{"formula": "MnCo3Ni2", "sg": "No. 38", "xc": "HISS", "calculated band gap [eV]": 0.00}
{"formula": "ordered Hf0.5Zr0.5O3", "sg": "No. 6", "xc": "rev-vdW-DF2", "remark": "doubtful", "electron effective mass [m_e]": 1.04}
{"formula": "Au4CuZnGa2", "sg": "P4/mmm", "xc": "BLYP", "remark": "doubtful: it includes the strain energy of another functional's geometry", "formation energy [eV/atom]": 0.01}
{"formula": "α-AgGaO2", "sg": "R-3m", "case": "+1.6% uniaxial strain along [0001]", "xc": "HSE06+BSE", "refractive index at 589 nm with excitons": 2.536}
{"formula": "ordered Ba0.5Sr0.5Cl2", "sg": "No. 123", "xc": "DFT-LDA", "calculated band gap [eV]": 4.76}
{"formula": "HgIn4As4Se", "sg": "No. 160", "xc": "HSE06 hybrid DFT", "calculated smallest direct gap [eV]": 0.275}
{"formula": "IrTi4Al5", "sg": "P4/mmm", "xc": "vdW-DF3-opt1", "volume [Å³/atom]": 15.5}
{"formula": "V6AlSn", "sg": "P-3", "xc": "r2SCAN meta-GGA", "formation energy [eV/atom]": -0.15}
{"formula": "MgAl2Nb6C3", "sg": "Cm", "case": "Cm order with 33% unlike pairs", "xc": "r2SCAN meta-GGA", "formation energy [eV/atom]": -0.53}
{"formula": "C6Br4F8N2O6", "sg": "No. 2", "xc": "rVV10", "volume [Å³/atom]": 15.8}
{"formula": "C5H7F2N5", "sg": "No. 62", "xc": "r2SCAN+D3(BJ)", "hole mass (harmonic mean over directions) [m_e]": 2.733}
{"formula": "manganese hexafluorotitanate", "sg": "No. 2", "xc": "DFT (PBEsol)", "formation energy [eV/atom]": -3.02}